When Cs$_2$ZnCl$_4$F (space group P4/mmm, no. 123) is calculated with SevenNet-l3i5 (machine-learned potential), the elastic stiffness c44 is 10.92 GPa, the highest Gamma-point phonon wavenumber of the calculated cell is 176.0 cm-1, the Poisson's ratio (Hill) is 0.281, the speed of sound (longitudinal, polycrystalline) is 2.775 km/s, the polycrystalline shear wave velocity is 1.533 km/s and the Debye temperature Θ$_D$ from the average sound velocity is 159.6 K.

When Ir$_{12}$CoNi$_2$ (space group I4/m, no. 87) is calculated with PET-OMat-S (machine-learned potential), the elastic stiffness c44 is 202.5 GPa, the highest Gamma-point phonon wavenumber of the calculated cell is 213.0 cm-1, the ΔE$_{mix}$ vs. I4/m Ir$_4$Ni and I4/m Ir$_4$Co is -0.844 meV atom⁻¹, the Poisson's ratio (Hill) is 0.261, the speed of sound (longitudinal, polycrystalline) is 5.147 km/s and the polycrystalline shear wave velocity is 2.926 km/s.